First-principles data

With r²SCAN on r²SCAN+rVV10 geometries, we obtain for an N atom (bonded to 3 Si, and to Si of the surface) of intact adsorbed trisilylamine on dried a-SiO2 slab with a free OH coverage of 1.4 nm⁻² and strained Si exposed at the surface (coverage 0.69 per nm²) (remark: one small patch, and a learned potential made the glass; the surface is metastable, as it has a lower form; at best metastable, as a reacted form is lower) a Bader atomic charge q(N) in the electronic ground state of -2.33 e, a final-state partial charge on N from Bader analysis, including the charge of the core hole of -1.77 e and a Bader electron gain ΔN of the adsorbate in response to core ionization (overestimates the transferred charge) of 0.15.
With r²SCAN on r²SCAN+rVV10 geometries, we obtain for a surface N atom (bonded to 2 Si, and to Zr of the adsorbate; 1.4 Å below the adsorbate-free surface's top heavy atom) beside the adsorbed product of the step N-H* + ZrCl4 → N-ZrCl3* + HCl on (0001) face of beta-Si3N4 bearing 6.0 NH2 and 6.0 NH species per square nanometre (coverage 0.67 per nm²) (remark: the product may have lower forms) a Bader atomic charge q(N) in the electronic ground state of -2.11 e and a final-state partial charge on N from Bader analysis, including the charge of the core hole of -1.62 e.
Calculations on an N atom (bonded to 2 C and Sn; one of 2 alike) of intact adsorbed Sn(NMe2)4 on Ru(0001)-p(2×2)-O (θ = 1/4, hcp sites) (coverage 0.99 per nm²) with r²SCAN on r²SCAN+rVV10 geometries (remark: at best metastable, as a reacted form is lower; a bond of the surface opens) yield a Bader atomic charge q(N) in the electronic ground state of -1.26 e, a final-state partial charge on N from Bader analysis, including the charge of the core hole of -1.18 e, a Bader electron gain ΔN of the adsorbate in response to core ionization (overestimates the transferred charge) of 0.66 and an initial-state N 1s CLS range over like atoms (max − min) of 0.12 eV.
With r2SCAN, we obtain for substitutional Ge on the Al site adjacent to a vacancy on the N sublattice in wurtzite AlN (charge 0, atom: N with 3 Al at 1.88 to 1.89 Å and 1 Ge at 1.97 Å, 2.0 Å from the defect) (remark: the vacancy's electrons may be shared out unevenly) a ground-state q_Bader(N) of -2.18 e and a Δq_Bader(N) relative to the pristine bulk of 0.23 e.